GeSi₃O₈ in No. 81 | GLLB-SC | electron band mass: 0.68 m_0
In₃GaAl₂P₆ in No. 156, shear strain of +1.12% between the [112̄0] and [0001] directions | GGA-PBEsol | electron band mass: 0.13 m_0
GeSi₃C₃Sn in No. 5 | GGA-PBEsol (remark: doubtful: the gap is so narrow that the bands may be inverted) | electron band mass: 0.23 m_0
NbReS₄, ultrathin sheet | r²SCAN (remark: doubtful: the k-points may have missed a band edge, or a crossing of bands) | electron band mass: 0.87 m_0
Mg₄HfTiO₈ in No. 12 | r2SCAN+rVV10 (remark: doubtful) | electron band mass: 1.98 m_0
HfZrO4 in Pc, +1% biaxial strain in the (010) plane | GGA-PBEsol | electron band mass: 1.91 m_0
Mg₃Zn₃S₅Se in No. 156, uniaxial [112̄0] strain of -2.25%, laterally clamped | GGA-PBE | electron band mass: 0.20 m_0
V₂Mo₂O₁₁ in No. 166 | PBE+D3(BJ) | electron band mass: 0.65 m_0